Calculated properties

| Crystal | Space group | Theory | Result |
|---|---|---|---|
| BiNaO6Sr3 | R-3c | r2SCAN | band gap pressure coefficient 49.6 meV/GPa; calculated slope of Eg versus the natural logarithm of volume -4.30 eV; calculated V(∂Eg^dir/∂V) -4.31 eV; bulk modulus 86.7 GPa |
| CaLa2Ni9 | R3m | r2SCAN | average net Bader charge per Ca atom 1.25 e; average net Bader charge per La atom 1.29 e; average net Bader charge per Ni atom -0.43 e |
| AlFe5Hf4 | P4/mmm | r2SCAN | ε2^inter(0.5 eV) 44; ε2^inter(0.75 eV) 36; ε2^inter(1 eV) 34; ε2^inter(1.25 eV) 30; ε2^inter(1.5 eV) 25; ε2^inter(2 eV) 20 |
| IrHCl4 | C2/c | r2SCAN+rVV10 | Vzz(H) 0.45 ×10²¹ V/m²; EFG asymmetry (H) 0.08; unsigned quadrupole coupling constant (QCC) of H 0.031 MHz; highest zero-field quadrupole resonance frequency of the H nuclei 0.024 MHz |
| AgKTe3Zr | P21/m | r2SCAN+rVV10 | first-neighbor distance r(Ag–Te) 2.77 Å; first-neighbor distance r(Zr–Te) 2.85 Å; first-neighbor distance r(K–Te) 3.48 Å |
| Co3Mn2Zn3 | Pmmm | r2SCAN | net magnetization 1.4 μB per atom |
| Al2BeSe4 | I-4 | r2SCAN + SOC | hole-band spin splitting 0.00 meV; CB spin splitting 0.00 meV |
| CuS3Y4 | Cmmm | r2SCAN | σ_abs/V for a small spherical nanoparticle in water at λ = 400–700 nm 30 μm²/μm³; σ_abs/V for a small spherical nanoparticle in water at λ = 700–1350 nm 9.2 μm²/μm³ |
| PbCr4Se8 | R-3m | r2SCAN+rVV10 | magnetization 0.39 T; spin polarization P at the Fermi energy 67 % |
| Br6HfSr | C2/m | r2SCAN+rVV10 | unsigned quadrupole coupling constant (QCC) of Hf 134 MHz; highest zero-field quadrupole resonance frequency of the Hf nuclei 27.7 MHz |
| YTaON2 | P1 | r2SCAN | SOC-corrected cohesive energy 7.05 eV/atom |
| HgRa2Sn | Fm-3m | r2SCAN | formation enthalpy -0.6 eV/atom |
| Mg3PtY | P21/m | r2SCAN | ε2^inter(0.5 eV) 92; ε2^inter(0.75 eV) 56; ε2^inter(1 eV) 43; ε2^inter(1.25 eV) 32; ε2^inter(1.5 eV) 24; ε2^inter(2 eV) 17 |
| AsGe3KP2 | Pmc21 | r2SCAN+rVV10 | electron effective mass along the c axis 0.38 m_0; electron effective mass along a 0.49 m_0; b-axis electron effective mass 0.72 m_0 |
| Zr3Ge2 | P4/mbm | r2SCAN | average volume per atom 19 Å^3/atom |
| Co2MgO8P2 | C2/c | r2SCAN+U | ⟨V_Bader⟩(Mg) 5.0 Å3; ⟨V_Bader⟩(Co) 10.3 Å3; ⟨V_Bader⟩(P) 2.7 Å3; ⟨V_Bader⟩(O) 14.4 Å3 |